DFT results

RuCoIr (I4mm)
functional: GGA-PBE
density of electronic states g(E) within roughly 0.2 eV on either side of the Fermi level: 1.239 states/eV per atom
⟨v_F⟩: 4.023 10⁵ m/s
spin polarization ratio near the Fermi energy: -0.55 %
max. atomic spin moment m_s: 0.927 Bohr magnetons

BaCoFeAs₂ (I4̄m2), +2% biaxial strain in the (001) plane, other dimensions held
functional: PBE+SOC
density of electronic states g(E) within roughly 0.2 eV on either side of the Fermi level: 0.594 states/eV per atom

Ga₃AlN₂P₂ (Cm), +2.25% shear strain between [010] and [100]
functional: WC
density of electronic states g(E) within roughly 0.2 eV on either side of the Fermi level: 0.086 states/eV per atom
elastic strain energy: 1.129 meV/atom
τ: 1.028 GPa

LaHgAl₃ (I4mm)
functional: r²SCAN
remark: doubtful
density of electronic states g(E) within roughly 0.2 eV on either side of the Fermi level: 0.345 states/eV per atom

WVS4 (P-6m2), +1% uniaxial strain along [1-100]
functional: GGA-PBE
density of electronic states g(E) within roughly 0.2 eV on either side of the Fermi level: 0.275 states/eV per atom
spin polarization ratio near the Fermi energy: -44.08 %
max. atomic spin moment m_s: 0.815 Bohr magnetons

TiTaRuCo (P4mm)
functional: GGA-PBEsol
density of electronic states g(E) within roughly 0.2 eV on either side of the Fermi level: 0.887 states/eV per atom
⟨v_F⟩: 2.899 10⁵ m/s
spin polarization ratio near the Fermi energy: 2.86 %
max. atomic spin moment m_s: 1.073 Bohr magnetons

HfTiGeSi3 (C2), +0.5% uniaxial strain along [100]
functional: GGA-PBE
density of electronic states g(E) within roughly 0.2 eV on either side of the Fermi level: 0.343 states/eV per atom

CuO (Fm3̄m)
functional: MS2
density of electronic states g(E) within roughly 0.2 eV on either side of the Fermi level: 0.746 states/eV per atom
⟨v_F⟩: 4.610 10⁵ m/s

In₂GaAs₂Sb (I4mm)
functional: PW91
remark: doubtful
density of electronic states g(E) within roughly 0.2 eV on either side of the Fermi level: 0.577 states/eV per atom

MoTaSe₄ (P6̄m2)
functional: PBE+D3(BJ)
density of electronic states g(E) within roughly 0.2 eV on either side of the Fermi level: 0.441 states/eV per atom

Co₆Pd (C2/m), -3% biaxial strain in the (100) plane, other dimensions held
functional: GGA-PBE
density of electronic states g(E) within roughly 0.2 eV on either side of the Fermi level: 0.999 states/eV per atom
spin polarization ratio near the Fermi energy: -68.25 %
max. atomic spin moment m_s: 1.701 Bohr magnetons

Zr2CrSi6 (C222), on the lattice of Ti2CrSi6
functional: GGA-PBE
remark: doubtful: the average over energy may be far from the value at the Fermi level itself, and can even change the other way
density of electronic states g(E) within roughly 0.2 eV on either side of the Fermi level: 0.323 states/eV per atom